DFT results

Within r²SCAN, rhombohedral I6 O18 Rb2 Zr1 (space group R-3) (at 600 K) is found to have a phonon frequency below which 50% of the heat is carried of 33 1/cm and a phonon frequency below which 90% of the heat is carried of 312 1/cm. Within r2SCAN+rVV10, rhombohedral nickel hexathiohypodiphosphate (space group R-3) (at 600 K) is found to have a phonon frequency below which 50% of the heat is carried of 64 1/cm and a phonon frequency below which 90% of the heat is carried of 123 1/cm. tetragonal As1 Fe1 O6 V1 (space group P4_2nm) (at 300 K) was studied in r2SCAN+U, where its phonon frequency below which 50% of the heat is carried equals 98 1/cm and its phonon frequency below which 90% of the heat is carried equals 248 1/cm. double perovskite Gd2ZnTiO6 (at 600 K) was studied in r²SCAN, where its phonon frequency below which 50% of the heat is carried equals 52 1/cm and its phonon frequency below which 90% of the heat is carried equals 198 1/cm. TaON (space group I41md) (at 300 K) was studied in r²SCAN, where its phonon frequency below which 50% of the heat is carried equals 59 1/cm and its phonon frequency below which 90% of the heat is carried equals 211 1/cm. Within r2SCAN+U, monoclinic O6 Se2 V1 (space group P2_1/c) (at 300 K) is found to have a phonon frequency below which 50% of the heat is carried of 48 1/cm and a phonon frequency below which 90% of the heat is carried of 198 1/cm. erbium ferrite orthoferrite (at 600 K) was studied in r2SCAN+U, where its phonon frequency below which 50% of the heat is carried equals 61 1/cm and its phonon frequency below which 90% of the heat is carried equals 284 1/cm. Within r2SCAN+U, rhombohedral cobalt silicofluoride (space group R-3) (at 300 K) is found to have a phonon frequency below which 50% of the heat is carried of 65 1/cm and a phonon frequency below which 90% of the heat is carried of 165 1/cm. Within r²SCAN, rhombohedral B1 S2 Tl1 (space group R-3m) (at 300 K) is found to have a phonon frequency below which 50% of the heat is carried of 66 1/cm and a phonon frequency below which 90% of the heat is carried of 304 1/cm. Within r2SCAN+U, monoclinic Ba1 Fe2 O12 Se4 (space group P2/c) (at 300 K) is found to have a phonon frequency below which 50% of the heat is carried of 46 1/cm and a phonon frequency below which 90% of the heat is carried of 216 1/cm. rhombohedral lithium niobite (space group R3m) (at 300 K) was studied in r²SCAN, where its phonon frequency below which 50% of the heat is carried equals 146 1/cm and its phonon frequency below which 90% of the heat is carried equals 292 1/cm. Within r2SCAN+U, monoclinic iron(II) carbonate (space group C2/c) (at 600 K) is found to have a phonon frequency below which 50% of the heat is carried of 110 1/cm and a phonon frequency below which 90% of the heat is carried of 252 1/cm.